Simulation summary

P impurity in the coherent twin boundary (Σ3 [1-10](111) symmetric tilt) of FCC Rh, Rh-site substitution, solute areal density 5.33 nm⁻²
functional: r2SCAN
nearest-neighbor P-Rh distance (shortest): 2.49 Å
Q_Bader of solute P: -0.10 e
grain boundary expansion relative to the clean boundary, measured along the boundary normal: -0.08 Å